DFT results

N12 run on scandium indium nitride (ScIn₅N₆) (P31m), C(N) (site 2 of 3), 1 in every 18 substituted finished: net spin moment of the cell = 1 μB, largest spin moment on one atom = 0.362 μB
PBEsol run on Cu2CdSiSe4 (Pmn21), Nb substituting for Cd, 1 in 4 finished: net spin moment of the cell = 1 μB, largest spin moment on one atom = 0.637 μB
PBEsol run on strontium copper oxide (Sr₂Cu₃O₅) (Cmmm), In(Sr), 1 in every 8 substituted finished: substitution energy = 3.48 eV
r2SCAN run on Ca-Ce-Pd compound Ca₃CePd₄ (P4/mmm) finished: volume = 22.0 Å³/atom